Hg3Se2Sn2Te3 [I4mm], under 2 GPa pressure by DFT (PBE) → DOS within ~0.2 eV of E_F 0.391 states/eV per atom